[rev-vdW-DF2] OH-terminated α-cristobalite SiO2(101) with 4.9 single Si-OH groups per nm², band of the antisymmetric Hf-O stretch of OH bonded to Hf (one mode per cell) at the reacting site before the step Hf-O-H* + Hf(NMe2)4 → Hf-O-Hf(NMe2)3* + HNMe2 (earlier: HfCl4 binds at O-H and loses Cl as HCl, then H2O replaces the grafted group's Cl with OH, releasing HCl (three times)), 1.6 nm² surface cell (remark: such values missed their lab check in r2SCAN+rVV10; less sure, as it couples to atoms that were held): vibrational frequency in the harmonic approximation = 534 cm^-1
[RPBE on rescaled r²SCAN geometries] tetragonal Al3Zr (space group I4/mmm), suspended (101)-oriented film, 1.22 nm in thickness,, D0_23, 25 layers, both faces aluminum-terminated, cutting plane 0.49 Å above the next aluminum layer, 300 K, conduction along [1-1-1] (remark: not checked against measurements): conductance per unit width in the ballistic limit (Fermi energy shifted by -0.2 eV) = 4.41 G₀/nm, conductance per unit width in the ballistic limit (Fermi energy shifted by -0.1 eV) = 4.63 G₀/nm, conductance per unit width in the ballistic limit (Fermi energy shifted by +0.1 eV) = 4.05 G₀/nm, conductance per unit width in the ballistic limit (Fermi energy shifted by +0.2 eV) = 3.93 G₀/nm
[r2SCAN] a-Ga-Zn-O (cation ratio Ga:Zn = 1:1), H atom (of a hydroxyl; nearest O at 0.984 and 1.81 Å; its O has Zn at 1.89 Å (which has 2 O), Zn at 1.97 Å (4 O)) at interstitial H (charge -1; as a hydroxyl; nearest metals Zn at 2.3 Å, Zn at 2.4 Å, Ga at 2.6 Å, Zn at 2.9 Å and Ga at 2.9 Å) (remark: such values missed their lab check, which had only other elements; a learned potential made the glass; metals trap two of the electrons; includes a lasting rearrangement of the glass): nuclear quadrupole coupling constant C_Q of ²H = 0.238 MHz, η (EFG) = 0.03
[r2SCAN] a-Ga-Zn-O (cation ratio Ga:Zn = 2:1), Ga atom (bonded to 5 O at 1.83 to 2.19 Å), quenched, defect-free, sample ID 4 (remark: such values missed their lab check; a learned potential made the glass): ⁷¹Ga NMR quadrupolar coupling parameter C_Q = -24.5 MHz, η (EFG) = 0.36
[RPBE] Ag at the Mo/TaN coincidence phase boundary, (110) plane of Mo against the N-terminated (0001) plane of WC-type TaN, 1 solute per 1.05 nm², 15:14 surface unit cell match, twist angle 0.4°, TaN strain 1.4% and -0.7% (remark: not checked against measurements; an idealized interface, with no sites tried inside the TaN): solute segregation energy to the lowest-energy site from a substitutional site in bulk Mo (negative if bound) = -0.46 eV
[r²SCAN on r²SCAN+rVV10 geometries] 2H-WS2 (P63/mmc) with Tc on 4.17% of the W sites (7.7×10²⁰ cm⁻³), bulk layered crystal, periodic array of neutral dopants, at the undoped r2SCAN+rVV10 lattice, site symmetry mm2, no spin-orbit coupling (remark: not checked against measurements; another form is close in energy, and other methods may prefer it; one dopant per cell can't show mixed charge states): number of free carriers per dopant atom in the host bands = 0.00
[RPBE//rev-vdW-DF2] MoO2Cl2 on NH-precovered Mo(321) (12.6 NH/nm²), supercell area of 1.11 nm² (remark: the same calculation in rev-vdW-DF2 missed its lab check on clean surfaces; a bond is so stretched that an adsorbate may be little more than its pieces; it may split as it lands): adsorption energy ΔE_ads (exothermic negative) = -1.76 eV
[ωB97X-D3(BJ)] entrance-channel complex of the gas-phase BHBr2 + AlH3 → BH2Br + AlH2Br exchange reaction, total electron spin 0: molar entropy at 298 K and 1 bar referenced to the isolated reactants = -151.2 J/(mol K), internuclear distance R(B–Al) of the additional bond between the two reactant fragments = 2.19 Å, order of the additional boron-aluminum bond between the two reacting species from Mayer analysis = 0.40, internuclear distance R(H–Al) of the additional bond between the two reactant fragments = 1.76 Å, order of the additional hydrogen-aluminum bond between the two reacting species from Mayer analysis = 0.40, Hirshfeld charge of the first reactant fragment = -0.22 e
[r2SCAN] single W impurity in OSG (SiCOH) with a CH3/Si ratio of 1, charge 0 e, most stable site in each amorphous cell, cell-averaged (remark: not checked against measurements; the glass is a bond-switching model): solution energy relative to bulk W = 4.83 eV, solution energy relative to a free W atom = -3.10 eV
[transition-state theory on PBEsol] a single Mo adatom on Pt(111) under 3% of biaxial tension (remark: not checked against measurements): hopping rate per path in the easiest direction at 25 °C = 30 s⁻¹, hopping rate per path in the easiest direction at 100 °C = 5500 s⁻¹, hopping rate per path in the easiest direction at 250 °C = 2.1e+06 s⁻¹, hopping rate per path in the easiest direction at 400 °C = 5.7e+07 s⁻¹
[PBEsol on HSE06 geometries] Al2O3 on GaN(0001), interstitial H (charge +1; 1.3 Å into the GaN from the interface at the Ga face (0001) of GaN; nearest its centre are H at 0.0 Å, N at 1.0 Å and Ga at 2.1 Å) in a stack (remark: atoms' shifts narrowly missed their lab check; one small model of the interface; the glass has partly ordered): change in initial-state N 1s binding energy caused by the defect at one atom 3.4 Å from its centre = 0.33 eV, average initial-state Ga 2p BE shift due to the defect for 2 atoms 3.4 Å from its center = 0.36 eV, change in initial-state O 1s binding energy caused by the defect at one atom 3.4 Å from its centre = 0.40 eV
[ωB97X-D3(BJ)] gas-phase oxidative-addition TS for Rh(CH2CHCH2)(CO) + HF → RhH(CH2CHCH2)F(CO), along the singlet reaction coordinate: modulus of the imaginary frequency ω‡ = 988 cm^-1, Hirshfeld charge of the first reactant fragment = 0.28 e